Calculated properties

LaBrI2 in Cmcm (under biaxial strain of -1.5% in the (010) plane) was studied in TASK, where its calculated direct gap E_g,dir equals 3.436 eV. ordered PbGe0.5Si0.5O4 in C2/m was studied in r2SCAN, where its CBM effective mass equals 0.15 m_e. HfNiC in P-62m was studied in SevenNet-l3i5 (machine-learned potential), where its G_VRH equals 60.14 GPa, its VRH-averaged elastic modulus E equals 167.9 GPa, its elastic stiffness c11 equals 346.1 GPa, its elastic stiffness c12 equals 287.5 GPa, its elastic stiffness c13 equals 211.5 GPa and its elastic stiffness c33 equals 325.8 GPa. Within AK13, cubic rubidium magnesium chloride (under biaxial strain of +1% in the (110) plane) is found to have a mean clamped-ion dielectric constant of 2.366 and a direction-averaged n(0) of 1.538. Ta2W in I4/mmm was studied in LDA, where its DOS near E_F (about ±0.2 eV) equals 0.884 states/eV per atom and its average v_F equals 5.625 10⁵ m/s. Within HSE06, Cd4PbS3Se2 in Imm2 is found to have a calculated E_g of 2.3 eV. Cs2Au2HfSe3S in P1 was studied in PBEsol, where its wavenumber of the lowest-lying optical phonon at the Brillouin zone centre (negative if imaginary) equals 26.89 cm⁻¹. Pb2CGe in P6_3mc was studied in HSE06, where its K_0 equals 59 GPa.